Formula  Symmetry  System  Theory  Theoretical VBM–CBM gap [eV]
MnRu2Bi  Fm-3m  -  HSE06 hybrid DFT  0.00
hexagonal ordered LiSrP0.5As0.5  P-6m2, hexagonal  on the lattice of Li2Ba2PAs  r2SCAN meta-GGA  1.28